DFT results

OTi<sub>2</sub>Zr in Cmmm, No. 65, (0 0 1)-oriented surface by r2SCAN+rVV10 -> work function φ 3.79 eV